DFT results

*CHC(O)CHC(C)O → *CC(O)CHC(C)O + *H over Mo(111) by RPBE//rev-vdW-DF2 (remark: not checked against measurements) => reaction energy (each species adsorbed separately) 0.29 eV
H2* → 2 H* on O-precovered Ru(10-15) (11.8 O/nm²), 1.35 nm² of surface per periodic cell by r2SCAN+rVV10//rev-vdW-DF2 (remark: not checked against measurements; the search may have missed a lower arrangement of the layer) => reaction energy (each species adsorbed separately) 0.20 eV
amorphous SiO2 with 4.1 OH/nm², reaction O-H* + Ru(tmm)(CO)3 → O-Ru(CO)3(tmm·H)* (Ru(tmm)(CO)3 = tricarbonyl(trimethylenemethane)ruthenium) at a full inhibitor layer of benzotriazole (bound by benzotriazole + OH* → C6H4N3* + H2O; 2.1 per nm²), less one molecule per cell,, cell footprint 1.45 nm² by HSE06-D3(BJ)//r2SCAN+rVV10 (remark: not checked against measurements; one patch of a glass that a learned potential made; the reference layer relaxed to a lower form; the slab has a lower form) => reaction energy (from the separated reactants to the adsorbed products) -0.70 eV
reaction Rh(chd)* + O* → Rh* + cyclo[CH(O)CHCH2CH2CHCH]* on Rh(211), chd: 1,3-cyclohexadiene by optB88-vdW//rev-vdW-DF2 (remark: this method puts whole depositions too far uphill) => reaction energy (each species adsorbed separately) 1.35 eV